- TlBS₂ (R-3m, no. 166): r²SCAN centre of the most intense infrared absorption band 570 cm-1, band strength A of the most intense IR absorption 369 km/mol, total IR intensity 1582 km/mol, ω_LO,max 744 cm-1
- CsGdTe4 (P4/nbm): r2SCAN+rVV10 and PBEsol centre of the most intense infrared absorption band 124 cm-1, band strength A of the most intense IR absorption 344 km/mol, total IR intensity 443 km/mol, ω_LO,max 168 cm-1
- Mn(SO₄)₂ (C2/m, no. 12): r2SCAN+U+rVV10 and HSE06 centre of the most intense infrared absorption band 992 cm-1, band strength A of the most intense IR absorption 3097 km/mol, total IR intensity 8806 km/mol, ω_LO,max 1377 cm-1
- V₄SiSe₄S₄ (F-43m, no. 216): r2SCAN+U and PBEsol+U centre of the most intense infrared absorption band 382 cm-1, band strength A of the most intense IR absorption 462 km/mol, total IR intensity 2212 km/mol, ω_LO,max 420 cm-1
- HgO (P3221): r2SCAN+rVV10 and r2SCAN centre of the most intense infrared absorption band 565 cm-1, band strength A of the most intense IR absorption 374 km/mol, total IR intensity 824 km/mol, ω_LO,max 641 cm-1
- InCrF6 (R-3): r2SCAN+U and HSE06 centre of the most intense infrared absorption band 536 cm-1, band strength A of the most intense IR absorption 1203 km/mol, total IR intensity 2490 km/mol, ω_LO,max 669 cm-1
- SnSe (P2₁/m, no. 11): r2SCAN+rVV10 and r2SCAN centre of the most intense infrared absorption band 78 cm-1, band strength A of the most intense IR absorption 452 km/mol, total IR intensity 1024 km/mol, ω_LO,max 184 cm-1
- ZnS (P3m1): r²SCAN centre of the most intense infrared absorption band 273 cm-1, band strength A of the most intense IR absorption 345 km/mol, total IR intensity 535 km/mol, ω_LO,max 343 cm-1 [experiment: ZnS (sphalerite, F-43m): zone-centre LO phonon 350 cm⁻¹ (298 K, natural grains in sulfide ore, Raman)]